Calculated properties

Compound  Case  Method  Remark  Result
interstitial O near the interface of HfO2/SiO2 on Si(001)  0.9 Å into the amorphous HfO2 from interface 2, the first interface of SiO2 with HfO2, bonded to 1 Hf + 1 O + 1 Si at charge 0, bonded to 1 Hf + 2 Si at charge -2, Fermi level at the VBM of Si, against O2 molecules  DFT-HSE06  one site in one model; the defect moves or rebonds away from this site; its depth differs with its charge; not checked against measurements  formation energy (charge -1) 0.64 eV
one adsorbed Mg atom on an Rh(100) substrate  -  r²SCAN+rVV10  the program warned about an electronic state  distance to the nearest Rh atom (at its lowest site) 2.64 Å; height above the clean surface's outermost atom (at its lowest site) 1.83 Å; Bader charge (at its lowest site) 1.36 e; magnitude of its Hirshfeld spin moment (at its lowest site) 0.00 μB
gallium zinc oxide (amorphous, 1 Ga per 1 Zn)  O atom (bonded to 3 Ga at 1.85 to 1.89 Å), undefected host, quenched structure no. 6  HSE06 on r²SCAN geometries  such values missed their lab check; a learned potential made the glass  quadrupole coupling C_Q of ¹⁷O 6.53 MHz
TaCl5 adsorbed on a free monolayer of WSe2  coverage 0.66 per nm², intact  RPBE-D3//r²SCAN+rVV10  not checked against measurements  adsorption energy (negative if bound) -0.58 eV